First-principles data

With r2SCAN+U, we obtain for CrUO₄ in Pbcn, no. 60 a magnetization M of 0.7 μ_B/atom.
Calculations on ScZr₂Rh in P4mm, no. 99 with r2SCAN yield a magnetization M of 0.2 μ_B/atom.
Calculations on CeAlSi₂ in P-3m1, no. 164 with r2SCAN yield a magnetization M of 0.0 μ_B/atom.
Calculations on wesselsite (SrCuSi₄O₁₀) with r2SCAN yield a magnetization M of 0.1 μ_B/atom.
With r2SCAN, we obtain for Ti₃V in Cmcm, no. 63 a magnetization M of 0.0 μ_B/atom.
With r2SCAN, we obtain for Co₄PdSe₈ in F-43m, no. 216 a magnetization M of 0.0 μ_B/atom.
With r2SCAN, we obtain for CsBaCrH6 in P3m1 a magnetization M of 0.0 μ_B/atom.
Calculations on ZrCo₅Ga₇ in Imm2, no. 44 with r2SCAN yield a magnetization M of 0.5 μ_B/atom.